DFT results

Crystal & Symmetry & System & Method & Remark & net magnetic moment μ [μ_B/atom] \\
\hline
ZrIrCo₄ & F4̄3m & +1.5% uniaxial strain along [001], other dimensions held & BLYP & - & 1.00 \\
KLaFeCl₆ & P312 & on the lattice of KYFeCl6 & GGA-PBEsol & - & 0.44 \\
Fe7Ni2 & P-31m & - & PBEsol+SOC & - & 2.17 \\
FeIr₃Ni₂ & Cmmm & - & DFT-LDA & - & 0.46 \\
Cs₃RhO₄ & I4/mmm & - & r²SCAN & - & 0.25 \\
VPd₆In & P4/mmm & at 2.5 GPa & TM & - & 0.10 \\
Cu₄As₆N₁₂O & I4̄3m & at 12 GPa & MS1 & - & 0.17 \\
Sr2RuFeO6 & C2/m & -1% uniaxial strain along [100] & BEEF-vdW & doubtful: the result may owe much to the strain of another method's geometry & 0.70 \\
K₂ZnCoH₆ & P3̄m1 & - & HSE & - & 0.10 \\
TiPtCo₂ & P2₁/m & - & DFT-LDA & - & 0.47 \\
PdCo₂Pt₅Ni₂ & P2/m & +2% uniaxial strain along [100] & r²SCAN & - & 0.80 \\
SrRuFeO₆ & P3̄1c & -3% biaxial strain in the (0001) plane & GGA-PBEsol & doubtful & 0.00 \\
MoAu5 & P-62m & - & r²SCAN & - & 0.18 \\
CrIr₃ & Pm3̄m & +1.5% uniaxial strain along [111], other dimensions held & WC & - & 0.29 \\
AcFeO6I & P312 & - & r²SCAN & - & 0.45 \\
CuFeBr2I2 & P1 & +2% biaxial strain in the (001) plane & PBEsol+U & - & 0.00 \\